First-principles data

Cd5 S1 Se3 Te1 in R3m, #160 by B1WC -> calculated direct band gap 0.765 eV